Relaxed structures from a DFT study of Al on Sc's site next to a vacancy of O in Sc2O3 (Ia-3)

They can include metastable forms and reference structures, such as a clean host or a free molecule. Learned potentials proposed many of the starting structures, and made any amorphous part.

A periodic cell (AlO95Sc63, charge +2), relaxed in r2SCAN:
159
Lattice="0 9.8338 9.8338 -9.8338 -9.8338 0 0 -9.8338 9.8338" pbc="T T T"
O -1.634 -1.12 1.046
O -3.861 -3.41 1.177
O -6.097 -5.988 1.521
Sc -0.386 -0.015 2.413
Sc -7.369 -7.38 2.476
Sc -4.579 -4.921 2.458
Sc -2.481 -2.459 2.459
O -8.684 -8.771 3.366
O -6.099 -3.853 3.406
O -3.763 -1.077 3.41
O -5.993 -8.321 3.739
O -3.851 -6.436 3.745
O -1.061 -1.51 3.717
O -3.407 -3.748 3.849
O -1.528 1.168 3.762
O -8.326 -6.088 3.857
Sc -0.005 2.45 4.548
Sc -4.921 -2.463 4.572
Sc -7.382 -9.492 4.915
Sc -2.443 -5.247 4.868
Sc -7.377 -4.575 4.922
Sc -2.464 -0.35 4.904
Sc -4.947 -7.377 5.243
Sc -9.828 -12.286 5.257
O -8.309 -11.004 5.985
O -3.394 -8.613 6.023
O -6.434 -6.093 5.982
O -1.505 -3.755 5.975
O -3.393 1.173 5.97
O -8.765 -8.321 6.072
O -1.083 -6.461 6.098
O -5.981 -3.409 6.095
O -3.846 -1.52 6.086
O -1.066 3.415 6.07
O -8.655 -13.678 6.435
O -6.06 -8.776 6.442
O -3.765 -5.94 6.414
O -8.664 -3.854 6.438
O -1.169 -1.069 6.418
Sc -2.577 -7.209 7.321
Sc -7.361 -12.277 7.376
Sc -9.484 -9.838 7.373
Sc -4.509 -9.815 7.42
Sc -7.374 -7.396 7.369
Sc -5.283 -4.907 7.384
Sc -0.332 -4.903 7.366
Sc -7.348 -2.506 7.395
Sc -2.456 -2.46 7.366
Sc -4.564 0 7.375
Sc -2.453 2.459 7.374
Sc -0.347 4.914 7.38
O -8.647 -15.79 8.345
O -6.052 -10.883 8.33
O -8.642 -5.987 8.313
O -3.742 -3.863 8.318
O -6.098 -1.063 8.317
O -1.169 1.067 8.31
O -5.914 -6.5 8.647
O -8.76 -11.358 8.665
O -1.065 -3.423 8.666
O -8.748 -1.556 8.652
O -3.847 1.52 8.658
O -1.063 6.437 8.672
O -6.422 -13.57 8.778
O -8.315 -8.67 8.762
O -3.503 -8.399 8.778
O -1.494 -6.144 8.753
O -6.42 -3.772 8.775
O -3.397 -1.175 8.764
O -1.512 3.752 8.763
O -3.349 -10.92 8.905
Sc -4.912 -12.276 9.508
Sc -9.832 -7.38 9.479
Sc -4.906 -2.453 9.486
Sc -9.789 -17.097 9.587
Sc -7.345 -15.066 9.842
Sc -7.379 -10.185 9.836
Sc -7.371 -5.286 9.843
Sc -2.458 -4.562 9.84
Sc -7.398 -0.359 9.841
Sc -2.459 0.352 9.83
Sc -2.462 5.268 9.839
Al -2.658 -9.593 10.072
Sc -4.893 -7.391 10.185
Sc -0.002 -2.455 10.188
Sc -4.92 2.455 10.178
Sc -0.019 7.37 10.186
O -1.235 -8.451 10.698
O -8.324 -13.583 10.918
O -6.419 -8.667 10.895
O -3.397 -6.098 10.891
O -8.318 -3.756 10.885
O -1.524 -1.169 10.917
O -6.471 1.173 10.873
O -3.406 3.746 10.894
O -8.793 -16.264 11.044
O -6 -11.362 11.018
O -8.757 -6.44 11.001
O -3.844 -3.397 11.005
O -6.005 -1.514 10.993
O -1.07 1.518 11.002
O -3.753 -8.866 11.342
O -6.063 -6.003 11.338
O -8.702 -1.081 11.332
O -3.762 1.063 11.347
O -8.673 -10.901 11.358
O -1.176 -3.845 11.361
O -1.172 6.005 11.353
Sc -9.495 -14.724 12.32
Sc -7.384 -12.291 12.298
Sc -5.295 -9.858 12.308
Sc -7.373 -7.373 12.284
Sc -2.479 -7.37 12.27
Sc -9.477 -4.915 12.286
Sc -4.566 -4.91 12.294
Sc -7.379 -2.466 12.292
Sc -2.462 -2.448 12.307
Sc -5.275 -0.01 12.283
Sc -0.357 0.004 12.294
Sc -2.467 2.456 12.28
O -8.663 -8.762 13.228
O -1.181 -6.004 13.2
O -6.08 -3.845 13.23
O -1.166 3.853 13.226
O -3.752 -1.05 13.261
O -8.786 -13.226 13.601
O -5.98 -8.314 13.585
O -3.84 -6.451 13.565
O -8.764 -3.4 13.575
O -1.081 -1.502 13.631
O -6.447 -11.005 13.695
O -8.312 -6.084 13.681
O -3.402 -3.743 13.692
O -6.439 -1.173 13.677
O -1.527 1.178 13.685
Sc -4.915 -2.448 14.418
Sc 0.001 2.457 14.388
Sc -7.35 -9.459 14.725
Sc -7.374 -4.56 14.748
Sc -2.46 -5.261 14.752
Sc -2.464 -0.316 14.763
Sc -4.913 -7.37 15.11
Sc -0.003 -2.48 15.099
O -8.282 -11.027 15.804
O -6.449 -6.083 15.833
O -1.526 -3.7 15.836
O -8.765 -8.327 15.914
O -5.972 -3.394 15.925
O -3.832 -1.481 15.977
O -6.097 -8.753 16.287
O -3.748 -5.972 16.262
O -1.167 -0.93 16.383
Sc -9.329 -9.943 17.111
Sc -7.384 -7.346 17.206
Sc -5.259 -4.902 17.212
Sc -2.441 -2.427 17.268
O -3.74 -3.803 18.152
O -5.991 -6.435 18.497
O -8.539 -8.678 18.599

A periodic cell (AlO95Sc63), relaxed in r2SCAN:
159
Lattice="0 9.8338 9.8338 -9.8338 -9.8338 0 0 -9.8338 9.8338" pbc="T T T"
O -1.528 -1.144 1.078
O -3.85 -3.403 1.17
O -6.095 -5.99 1.523
Sc -7.394 -7.383 2.453
Sc -4.568 -4.92 2.46
Sc -2.457 -2.459 2.463
Sc -0.357 0.004 2.457
O -8.691 -8.772 3.407
O -6.093 -3.852 3.397
O -3.753 -1.076 3.39
O -1.624 1.225 3.702
O -6 -8.313 3.751
O -3.853 -6.442 3.751
O -8.356 -6.09 3.848
O -1.084 -1.512 3.759
O -3.403 -3.755 3.851
Sc -0.039 2.445 4.518
Sc -4.921 -2.461 4.563
Sc -7.384 -9.479 4.924
Sc -2.461 -5.274 4.921
Sc -7.388 -4.569 4.912
Sc -2.467 -0.335 4.889
Sc -4.92 -7.379 5.274
Sc -0.005 -2.453 5.27
O -8.316 -11.002 5.988
O -3.397 -8.667 6
O -6.44 -6.087 5.98
O -1.521 -3.749 5.987
O -3.386 1.169 5.985
O -8.78 -8.312 6.079
O -1.071 -6.442 6.089
O -5.988 -3.399 6.083
O -3.848 -1.513 6.077
O -1.067 3.395 6.059
O -8.668 -13.681 6.436
O -6.088 -8.768 6.441
O -3.75 -5.991 6.441
O -8.665 -3.847 6.435
O -1.173 -1.055 6.429
Sc -7.379 -12.292 7.38
Sc -9.482 -9.83 7.374
Sc -4.562 -9.835 7.39
Sc -7.376 -7.374 7.375
Sc -2.458 -7.379 7.39
Sc -5.269 -4.917 7.376
Sc -0.355 -4.916 7.377
Sc -7.374 -2.455 7.374
Sc -2.458 -2.458 7.376
Sc -4.562 -0.003 7.374
Sc -2.458 2.459 7.373
Sc -0.353 4.92 7.367
O -8.658 -15.813 8.308
O -6.086 -10.902 8.318
O -8.662 -5.981 8.314
O -3.744 -3.859 8.324
O -6.084 -1.067 8.317
O -1.168 1.073 8.316
O -1.168 -8.762 8.376
O -8.764 -11.347 8.669
O -3.854 -8.312 8.695
O -5.971 -6.432 8.674
O -1.066 -3.399 8.671
O -8.768 -1.517 8.665
O -3.848 1.522 8.664
O -1.066 6.437 8.664
O -6.434 -13.583 8.768
O -3.398 -11.003 8.776
O -8.31 -8.66 8.773
O -1.516 -6.086 8.765
O -6.435 -3.746 8.765
O -3.397 -1.17 8.767
O -1.518 3.751 8.757
Sc -9.829 -17.209 9.483
Sc -4.915 -12.295 9.484
Sc -9.831 -7.372 9.479
Sc -4.915 -2.464 9.484
Sc -7.377 -15.102 9.83
Sc -7.363 -10.18 9.838
Sc -7.366 -5.271 9.832
Sc -7.384 -0.35 9.839
Sc -2.46 0.356 9.834
Sc -2.458 5.271 9.833
Sc -2.479 -9.457 9.883
Sc -2.445 -4.584 9.857
Sc -9.832 -12.287 10.187
Sc -4.876 -7.35 10.223
Sc -4.921 2.457 10.188
Sc -0.001 7.385 10.189
O -8.321 -13.586 10.9
O -6.386 -8.659 10.899
O -8.314 -3.751 10.899
O -1.524 -1.164 10.905
O -6.441 1.167 10.906
O -3.4 3.747 10.9
O -8.778 -16.275 10.997
O -5.972 -11.342 11.008
O -8.753 -6.439 11
O -3.298 -6.121 11.005
O -3.854 -3.423 11.008
O -5.981 -1.52 11.005
O -1.067 1.524 11.002
O -8.661 -10.896 11.354
O -6.059 -5.978 11.357
O -1.171 -3.833 11.359
O -8.665 -1.077 11.357
O -3.751 1.066 11.355
O -1.167 5.991 11.352
O -3.655 -8.659 11.462
Sc -9.512 -14.769 12.28
Sc -7.377 -12.292 12.291
Sc -5.245 -9.814 12.305
Sc -7.369 -7.374 12.291
Al -2.514 -7.341 12.348
Sc -9.478 -4.915 12.29
Sc -4.532 -4.935 12.309
Sc -7.372 -2.464 12.292
Sc -2.462 -2.455 12.294
Sc -5.275 -0.001 12.297
Sc -0.355 0.002 12.293
Sc -2.461 2.459 12.293
O -1.232 -6.061 13.138
O -8.664 -8.762 13.226
O -6.079 -3.86 13.238
O -3.753 -1.074 13.235
O -1.169 3.851 13.231
O -3.768 -6.54 13.543
O -8.778 -13.237 13.578
O -5.989 -8.311 13.582
O -8.77 -3.397 13.581
O -1.073 -1.518 13.584
O -6.432 -10.995 13.68
O -8.312 -6.086 13.679
O -3.399 -3.77 13.689
O -6.439 -1.171 13.688
O -1.522 1.169 13.685
Sc -4.921 -2.463 14.402
Sc -0.001 2.459 14.396
Sc -2.444 -5.296 14.731
Sc -7.377 -9.481 14.75
Sc -7.377 -4.564 14.751
Sc -2.462 -0.353 14.756
Sc -4.901 -7.386 15.091
Sc -0.001 -2.457 15.103
O -8.318 -10.998 15.82
O -6.425 -6.087 15.804
O -1.516 -3.753 15.809
O -8.77 -8.314 15.918
O -5.987 -3.397 15.923
O -3.852 -1.519 15.924
O -3.746 -5.981 16.242
O -6.078 -8.768 16.262
O -1.172 -1.06 16.275
Sc -9.486 -9.829 17.22
Sc -7.371 -7.373 17.202
Sc -5.267 -4.918 17.203
Sc -2.459 -2.456 17.213
O -3.746 -3.855 18.147
O -5.98 -6.435 18.495
O -8.305 -8.66 18.588
